DFT results

Cu2CdSiS4 (space group I-42m), (001) surface / r2SCAN+rVV10 / IP: 5.2 eV